{"formula": "monoclinic TiIn7As5Sb3", "sg": "Cm", "case": "small pair separation", "xc": "r²SCAN", "total magnetization of the cell [μ_B]": 1.926, "maximum local spin moment [μ_B]": 0.847}
{"formula": "tetragonal CaScAu4", "sg": "P4/mmm", "xc": "SevenNet-l3i5 (machine-learned potential)", "remark": "without LO-TO splitting", "highest-frequency Γ mode without LO–TO splitting [cm^-1]": 215}
{"formula": "monoclinic Mg8In3", "sg": "C2/m", "xc": "HSE", "remark": "doubtful: it includes the strain energy of another functional's geometry", "ΔH_f [eV atom⁻¹]": -0.1}
{"formula": "CaHfO3", "sg": "R-3", "case": "(10-11) surface, 9.1 Å film", "xc": "HSEsol", "calculated E_g (direct) [eV]": 4.964}